Calculated properties

Pd6Ba5 (space group Cmmm, no. 65) by r²SCAN -> energy of formation -0.57 eV/atom